{"compound": "CsLiO₄Se", "space_group": "No. 216", "method": "DFT-PBEsol", "formation enthalpy [eV per atom]": -1.48}
{"compound": "O₆PbSc₂Sn", "space_group": "No. 146", "method": "DFT-PBEsol", "formation enthalpy [eV per atom]": -2.49}
{"compound": "AlGa₂LuS₆", "space_group": "No. 146", "method": "DFT (LDA)", "formation enthalpy [eV per atom]": -1.12}
{"compound": "PtRuW₂", "space_group": "No. 123", "method": "MS2", "remark": "doubtful: it includes the strain energy of another functional's geometry", "formation enthalpy [eV per atom]": -0.19}
{"compound": "Sc2IrAg", "space_group": "P4/mmm", "method": "r2SCAN+D3(BJ)+SOC", "formation enthalpy [eV per atom]": -0.70}
{"compound": "Ag₂BiGaS₄", "space_group": "No. 82", "method": "MACE-MPA-0 (machine-learned potential)", "formation enthalpy [eV per atom]": -0.33}
{"compound": "GaOSc₂Y", "space_group": "No. 123", "method": "SevenNet-l3i5 (machine-learned potential)", "formation enthalpy [eV per atom]": -1.62}
{"compound": "CuK₄RbSb₂", "space_group": "No. 166", "method": "SevenNet-0+D3(BJ) (machine-learned potential)", "formation enthalpy [eV per atom]": -0.36}
{"compound": "MgRh2", "space_group": "Fd-3m", "method": "DFT (LDA)", "formation enthalpy [eV per atom]": -0.20}
{"compound": "YLu3Sb2S2", "space_group": "Cm", "method": "DFT-HSE06", "formation enthalpy [eV per atom]": -1.61}
{"compound": "As₂Cd₂GePSbSi", "space_group": "No. 1", "method": "MS0", "formation enthalpy [eV per atom]": -0.06}
{"compound": "Al₄CuIr₂Pt", "space_group": "No. 99", "method": "DFT-PBEsol", "formation enthalpy [eV per atom]": -0.75}
{"compound": "N₃Ta₂W", "space_group": "No. 190", "method": "DFT-HSE06", "formation enthalpy [eV per atom]": -0.81}
{"compound": "MgNSSc", "space_group": "No. 123", "method": "PET-OMat-S+D3(BJ) (machine-learned potential)", "formation enthalpy [eV per atom]": -1.49}
{"compound": "RbLiGeF6", "space_group": "P312", "method": "PET-MAD-S 1.6 (machine-learned potential)", "formation enthalpy [eV per atom]": -2.99}
{"compound": "HfN₃Sc₂", "space_group": "No. 164", "method": "RPA@r2SCAN", "formation enthalpy [eV per atom]": -2.04}